Computed values

[HSE06] a Ga vacancy near the interface of SiO2 on GaN(1-100), 6.2 Å into the GaN from interface 2, at a site bonded to 4 N (remark: one site in one model; this method missed its lab check): isotropic N-14 hyperfine coupling of the atom with the most spin (charge state -2) = 40.0 MHz
[r²SCAN] amorphous InZnO_x (In/Zn = 1/1), O atom (bonded to 1 In and 2 Zn; 3.41 Å from the defect) at an O vacancy with one H 2.0 Å away (charge -1; as H on metal; the missing O was bonded to 1 In and 3 Zn; the metals nearest to the vacant site are In at 1.6 Å, Zn at 1.9 Å, Zn at 2.1 Å, Zn at 2.6 Å and Zn at 3.3 Å) (remark: such values missed their lab check; a learned potential made the glass; it may ionize in a larger cell; metals trap two of the electrons, and in HSE06 such forms are almost never as stable as charge +1): quadrupole coupling C_Q of ¹⁷O = 2.45 MHz, field-gradient asymmetry η = 0.11
[ωB97X-D3(BJ)] gas-phase abstraction MoCp2Cl2 + SiH3 → MoCp2Cl + SiH3Cl: Mo-Cl distance (reacting bond in the first reactant) = 2.44 Å, Mo-Cl Mayer bond order (reacting bond in the first reactant) = 0.91, Hirshfeld charge on the Mo in the first reactant = 0.50 e
[B2GP-PLYP-D3(BJ)//ωB97X-D3(BJ)] gas-phase dissociative ionization e⁻ + TeMe(NHtBu) → TeMe + NHtBu⁺ (rearranged) + 2 e⁻ (remark: not checked against measurements): thermochemical threshold energy at 0 K = 6.95 eV
[HSE06 on r2SCAN geometries] gallium arsenide (GaAs) (F4̄3m), Li_i at the As-terminated core of the 30° Shockley partial, Burgers vector 1/6⟨112⟩, line along ⟨110⟩, glide plane (111), core structure: glide set, with its core atoms paired along the line, one defect per 16.0 Å of line (remark: the same calculation in r2SCAN missed its lab check in Si; includes the potential of a charged line, which depends on the cell): binding energy to the dislocation (positive if they attract, Fermi level 0.12 eV above the valence band) = -0.05 eV, binding energy to the dislocation (positive if they attract, Fermi level 0.93 eV above the valence band) = 0.95 eV
[harmonic transition-state theory on optB88-vdW//rev-vdW-DF2] N₂O(ads) → N₂(ads) + O(ads) on acetylacetonate-covered Mo(110) (2.3 ligands/nm²), 1.75 nm² cell, acac: acetylacetonate (remark: the same calculation in rev-vdW-DF2 missed its lab check on clean surfaces' barriers; the layer rearranges into a higher form than its reference, and a lower one may exist; an adsorbed state may be short-lived; it may split as it lands; the layer has a lower arrangement that the search missed): log10 of the forward rate constant in s⁻¹ (200 °C) = 13.0, log10 of the forward rate constant in s⁻¹ (300 °C) = 13.1, log10 of the forward rate constant in s⁻¹ (400 °C) = 13.1
[rev-vdW-DF2//r2SCAN+rVV10] fluorinated rutile SnO2(110), with 9.3 F per nm², reaction Sn(tfac)4* → Sn vacancy + Sn(tfac)4(g) (tfac = trifluoroacetylacetonate) at a top Sn atom (originally bonded to 5 O and 1 F), 1.29 nm² cell (remark: not checked against measurements; a state may be metastable; crowded by its periodic images; sensitive to the slab's thickness; the last uptake includes an O atom's return to its site): desorption energy of the etch product = 1.92 eV
[ωB97M-V/C-PCM//B3LYP-D4] the aqueous cleavage of the Si-O bond of Si-OH at a bridgehead of the cage Si(OSiH2O)3SiH (a cluster model of SiO2) by H3PO4, 3 further explicit waters, etchant at 1 mol/L, associative path (remark: this method missed its lab check; in ωB97M-V/SMD it lies below a neighboring minimum, so is no barrier from that side): Gibbs energy of the second transition state relative to the separated reactants (H transfer, 25 °C) = 64.7 kJ/mol
[harmonic transition-state theory on r2SCAN+rVV10//rev-vdW-DF2] the reaction Ru(cyclo[C(CH(CH3)2)CHCHC(CH2)CHCH])(chd)* → Ru(chd)* + cyclo[C(CH(CH3)2)CHCHC(CH2)CHCH]* on Ru(0001), chd: 1,3-cyclohexadiene (remark: the same calculation in rev-vdW-DF2 missed its lab check on barriers; an adsorbate's ring lies on the surface, and has nearly left its metal): log10 of the forward rate constant in s⁻¹ (200 °C) = 3.2, log10 of the forward rate constant in s⁻¹ (300 °C) = 4.9, log10 of the forward rate constant in s⁻¹ (400 °C) = 6.1
[r2SCAN ΔSCF] wurtzite gallium nitride, Ca–Ge defect pair (Ca_{Ga}–Ge_{Ga}), charge 0, atom: Ge with 4 N at 1.83 to 1.91 Å, part of the defect (remark: such values missed their lab check): core-level Ge 2p binding-energy shift (relative to Ge on Ga's site at charge +1) = -0.54 eV, initial-state part of the Ge 2p shift (relative to Ge on Ga's site at charge +1) = -0.54 eV, final-state (screening) part of the Ge 2p shift (relative to Ge on Ga's site at charge +1) = 0.00 eV
[r2SCAN+rVV10] β-Si₃N₄(0001) functionalized with OH at 6.0/nm² and NH at 6.0/nm², band of the antisymmetric Hf-N stretch of N bonded to two C and Hf (mixed with the rock of CH3 bonded to N; symmetric N-C stretch of CH3 bonded to N; 2 modes per cell) at the reacting site after the step O-H* + Hf(NMe2)4 → O-Hf(NMe2)3* + HNMe2, 1.5 nm² cell (remark: the product may have lower forms): mean length of the stretching bonds = 2.012 Å, Cartesian force constant between the bond's two atoms (along the bond) = 20.0 eV/Å², share of the named motion in the band = 48 %
[TASK on r2SCAN+rVV10 geometries] 2H-MoTe₂ (space group P63/mmc) with Br replacing 1% of the Te atoms (2.6×10²⁰ cm⁻³), bulk layered crystal, periodic array of neutral dopants, at the undoped r2SCAN+rVV10 lattice, site symmetry m, no spin-orbit coupling (remark: not checked against measurements; another form is close in energy, and other methods may prefer it): shift on doping of the lowest level into which the conduction band edge splits (majority spin) = -0.017 eV, spectral weight of the lowest level into which the conduction band edge splits (majority spin) = 80 %, shift on doping of the second-lowest level into which the conduction band edge splits (majority spin) = 0.055 eV, spectral weight of the second-lowest level into which the conduction band edge splits (majority spin) = 11 %
[LAK ΔSCF on r2SCAN geometries] amorphous InZnO_x (In/Zn = 1/5), O atom (neighbours Zn at 1.96 Å (which has 4 O), Zn at 1.98 Å (4 O), Zn at 2.06 Å (5 O), In at 2.23 Å (6 O)), defect-free, quenched sample 3 (remark: not checked against measurements; a learned potential made the glass): core-level O 1s binding-energy shift (relative to its element's mean in the defect-free film) = -0.19 eV
[LAK on r2SCAN geometries] amorphous GaZnO_x (Ga/Zn = 5/1), O atom (of a hydroxyl; neighbours Ga at 1.89 Å (which has 4 O), Zn at 2.02 Å (4 O), Zn at 2.20 Å (5 O); H at 1.007 Å; 1.01 Å from the defect) at interstitial H (charge +1; as a hydroxyl; nearest metals Ga at 2.4 Å, Zn at 2.5 Å, Zn at 2.5 Å, Ga at 2.6 Å and Ga at 2.8 Å) (remark: such values missed their lab check; a learned potential made the glass): quadrupole coupling C_Q of ¹⁷O = -3.81 MHz, field-gradient asymmetry η = 0.55
[r2SCAN ΔSCF on r2SCAN+rVV10 geometries] bare amorphous HfO2, Cl atom (in Cl3Hf; bonded to Hf; Cl-Hf 2.34 Å) of reacted HfCl4 (split into Cl3Hf (on Hf and O) and Cl (on Hf)), coverage 0.84 per nm² (remark: its lab check passed, but had no case like this; one small patch, and a learned potential made the glass; other products may be lower): core-level Cl 2p3/2 binding energy (from the vacuum level of the adsorbate-free surface, calibrated to one measured line) = 204.02 eV
[r2SCAN+rVV10] Ruddlesden-Popper Sr4Zr3O10, (001) film at -2% biaxial strain, space group P21/c, the ideal Ruddlesden-Popper cell's axes a ≤ b (remark: not checked against measurements; the Ruddlesden-Popper cell can't hold tilts that may lower it): lattice constant a = 4.025 Å, lattice constant b = 4.025 Å, lattice constant c = 29.670 Å, volume per formula unit = 240.29 Å³, mean bond angle at the anions that join octahedra = 155.5 degrees, largest deviation of a cell angle from 90° = 0.2 degrees
[r2SCAN+rVV10] bare Ge(100) in the p(2×2) buckled-dimer reconstruction, Cl atom (bonded to Si; Cl-Si 2.23 Å) of intact adsorbed Si2Cl6, coverage 0.78 per nm² (remark: at best metastable, as a reacted form is lower): height above the adsorbate-free surface's top heavy atom = 0.9 Å
[ωB97M-V/C-PCM//B3LYP-D4] the aqueous cleavage of the Ge-H bond of Ge(SiH3)3-H (a cluster model of SiGe) by acid hydrolysis with H3O⁺, 3 further explicit waters, etchant at 1 mol/L, direct path with no adduct (remark: this method missed its lab check; ωB97M-V's barriers for Ge and SiGe are far above those from measured etch rates): Gibbs energy barrier at 25 °C (largest rise from the reactants or any minimum reached first) = 152.8 kJ/mol, log10 of the Eyring rate per bond in s⁻¹ (25 °C, 1 mol/L of etchant) = -14.0
[HSE06] monoclinic zirconia, Co incorporated on the Zr sublattice (Co_{Zr}), charge +1, spin 2, about C1 symmetry, nucleus: Zr with 7 O at 2.04 to 2.28 Å, 3.15 Å from the atom with the most spin (remark: hardly checked against measurements for such a metal; a lower, rearranged state exists; the ground state is unsure; the isotropic part is numerically unsure by about 3 MHz; the isotropic part lacks core polarization): principal ⁹¹Zr hyperfine value (smallest in size) = -1.79 MHz, principal ⁹¹Zr hyperfine value (middle in size) = -2.50 MHz, principal ⁹¹Zr hyperfine value (largest in size) = -4.30 MHz
[ωB97M-V/SMD//B3LYP-D4] intermediate in the aqueous cleavage of the Si-Si bond of SiH2-Si on an edge of a ten-atom cage cut from silicon and capped with H, as on a (100) face (a cluster model of silicon) by water (helped by H3PO4), 3 further explicit waters, etchant at 1 mol/L, direct path with no adduct; at this point: with the bond broken and a new group on the center: intrinsic atomic orbital charge on the central Si = 0.85 e, intrinsic atomic orbital charge on the leaving Si = -0.37 e, Si-O Wiberg bond order (new bond) = 0.70
[LAK on r2SCAN geometries] amorphous InZnO_x (In/Zn = 1/3), O atom (bonded to 4 Zn; 3.56 Å from the defect) at interstitial H (charge -1; as a hydroxyl; nearest metals Zn at 2.5 Å, In at 2.5 Å, Zn at 2.6 Å, In at 2.7 Å and Zn at 2.7 Å) (remark: such values missed their lab check; a learned potential made the glass; it may ionize in a larger cell; metals trap two of the electrons, and in HSE06 such forms are almost never as stable as charge +1): quadrupole coupling C_Q of ¹⁷O = -2.54 MHz
[LDA] bilayer of MoSiGeN4 (N-Ge-N-Mo-N-Si-N from the bottom) on MoSi2N4 sliding from AbBcBbA BcCaCcB to AbBcBbA CaAbAaC stacking, sites lettered from the bottom, anions in capitals, strained to a common lattice (remark: not checked against measurements): lattice constant = 2.902 Å, change in the electrostatic potential step (vacuum above minus below) = -228.1 mV, switchable 2D polarization (half the magnitude of the change in the vertical dipole per area) = 1.010 pC/m, sliding barrier (out of AbBcBbA BcCaCcB stacking) = 13.48 meV per unit cell, sliding barrier per area (out of AbBcBbA BcCaCcB stacking) = 1.849 meV/Å², sliding barrier (out of AbBcBbA CaAbAaC stacking) = 8.10 meV per unit cell
[r²SCAN] a-In–Ga–Zn–O with cation ratio In:Ga:Zn = 1:3:2, O atom (bonded to 2 Ga and 2 Zn; to 2 Ga and 1 Zn without the defect; 3.07 Å from the defect) at an O vacancy holding one H (charge +1; as H on metal; the missing O was bonded to 2 Ga and 1 Zn; nearest metals Ga at 1.8 Å, Zn at 2.0 Å, Ga at 2.8 Å, Zn at 3.3 Å and Ga at 3.5 Å) (remark: not checked against measurements; a learned potential made the glass; includes a lasting rearrangement of the glass; without the cell's charged background, about 0.2 eV higher per unit of positive charge; with the core hole its sign may differ): initial-state O 1s binding-energy shift (relative to its element's mean in the defect-free film) = 0.07 eV, initial-state O 1s binding-energy shift (relative to the same atom without the defect) = 0.32 eV
[HSE06 on r2SCAN geometries] non-crystalline In₂O₃, In atom (bonded to 5 O; 3.38 Å from the defect) at an O vacancy (charge 0; the missing O was bonded to 3 In; nearest metals In at 1.9 Å, In at 2.0 Å, In at 2.3 Å, In at 2.5 Å and In at 3.4 Å) (remark: such values missed their lab check, which had only other elements; a learned potential made the glass; it may ionize in a larger cell; includes a lasting rearrangement of the glass): quadrupole coupling C_Q of ¹¹⁵In = -218 MHz